{"formula": "TiAg", "sg": "#221", "xc": "EAM (force field)", "C11 [GPa]": 121.7, "C12 [GPa]": 125.7, "C44 [GPa]": 70.57}
{"formula": "V₂O", "sg": "#164", "xc": "DFT-PBEsol", "remark": "doubtful: the cell is unstable against strain in DFT", "C11 [GPa]": 328.5, "C12 [GPa]": 218.3, "C13 [GPa]": 176.4, "C33 [GPa]": 464.4, "C44 [GPa]": -279.1}
{"formula": "BaSrScSbO₆", "sg": "#146", "case": "lattice parameters set to BaSrScBiO₆ values", "xc": "DFT-PBEsol", "C11 [GPa]": 151.3, "C12 [GPa]": 140.0, "C13 [GPa]": 60.95, "C33 [GPa]": 227.3, "C44 [GPa]": -20.67}
{"formula": "Ba₂La₂O₅", "sg": "#123", "xc": "SevenNet-0 (machine-learned potential)", "C11 [GPa]": 96.16, "C12 [GPa]": 115.5, "C13 [GPa]": 49.69, "C33 [GPa]": 74.31, "C44 [GPa]": 20.72}
{"formula": "Ag₂TiF₆ (silver hexafluorotitanate)", "sg": "#162", "xc": "DFT-PBEsol", "remark": "doubtful: the cell is unstable against strain in DFT", "C11 [GPa]": 64.93, "C12 [GPa]": 55.12, "C13 [GPa]": 65.87, "C33 [GPa]": 90.18, "C44 [GPa]": 3.90}
{"formula": "Ni8AuInSn2", "sg": "P3m1", "xc": "MACE-MPA-0 (machine-learned potential)", "C11 [GPa]": 231.3, "C12 [GPa]": 129.4, "C13 [GPa]": 107.0, "C33 [GPa]": 187.7, "C44 [GPa]": 18.43}
{"formula": "LaScO3", "sg": "P3m1", "xc": "MACE-MPA-0 (machine-learned potential)", "remark": "doubtful: the cell is unstable against strain in DFT", "C11 [GPa]": 152.1, "C12 [GPa]": 132.8, "C13 [GPa]": 61.98, "C33 [GPa]": 117.4, "C44 [GPa]": 45.23}
{"formula": "Sc₅PdSi₄", "sg": "#123", "xc": "PET-OMat-S (machine-learned potential)", "remark": "doubtful: the cell is unstable against strain in DFT", "C11 [GPa]": 73.56, "C12 [GPa]": 150.0, "C13 [GPa]": 61.30, "C33 [GPa]": 126.5, "C44 [GPa]": 24.78}
{"formula": "MnFePb₂", "sg": "#123", "xc": "DFT-PBEsol", "remark": "doubtful: the cell is unstable against strain in DFT", "C11 [GPa]": 61.77, "C12 [GPa]": 88.48, "C13 [GPa]": 56.79, "C33 [GPa]": 59.12, "C44 [GPa]": -3.15}
{"formula": "NiCu", "sg": "Pm-3m", "xc": "DFT (r2SCAN)", "remark": "doubtful: the cell is unstable against strain in DFT", "C11 [GPa]": 173.9, "C12 [GPa]": 199.4, "C44 [GPa]": 128.5}
{"formula": "Cu₆Ga", "sg": "#166", "xc": "MACE-MPA-0 (machine-learned potential)", "C11 [GPa]": 215.0, "C12 [GPa]": 99.18, "C13 [GPa]": 64.57, "C33 [GPa]": 247.2, "C44 [GPa]": 26.24}
{"formula": "PdCo₂PtSn₂", "sg": "#156", "case": "lattice parameters set to PdCo₂PtGe₂ values", "xc": "PET-OMat-S (machine-learned potential)", "C11 [GPa]": 410.0, "C12 [GPa]": 257.9, "C13 [GPa]": 210.4, "C33 [GPa]": 216.2, "C44 [GPa]": 68.92}